First-principles data

Ag2ZnSiO4 (1 0 0) surface [I-4], 7.4 Å thick layer | LDA | calculated smallest direct gap 0.796 eV
Pb3Zn2S2Te3 [Cm] | HSE06 | volume 32 Å³/atom